bare θ-TaN(0001), ending in Ta, surface Ta atom (bonded to 3 N, and to 2 C and O of the adsorbate; level with the adsorbate-free surface's top heavy atom; one of 2 alike) beside reacted hexafluoroacetylacetone (enol) (split into C5HF6O2 (on Ta) and H (on Ta)), adsorbed at a surface density of 1.12 × 10¹⁴ per cm² / RPBE ΔSCF on r2SCAN+rVV10 geometries (remark: its lab check passed, but had no case like this; the surface is metastable, as it has a lower form; its calibration, in a metal, may not carry over; other products may be lower) / EB(Ta 4f7/2) (EF = 0, calibrated to one experimental line): 22.86 eV
clean (110) surface of tantalum, surface Ta atom (bonded to 10 Ta, and to O and C of the adsorbate; 0.1 Å above the adsorbate-free surface's top heavy atom; one of 5 alike) beside the adsorbed product of the step W(CO)5* → W(CO)4* + CO* (earlier: W(CO)6 dissociates at its bond to CO), adsorbed at a surface density of 0.81 × 10¹⁴ per cm² / PBEsol ΔSCF on r2SCAN+rVV10 geometries (remark: its lab check passed, but had no case like this; the product may have lower forms) / EB(Ta 4f7/2) (EF = 0, calibrated to one experimental line): 22.24 eV / Ta 4f7/2 binding energy shift relative to the substrate peak: 0.67 eV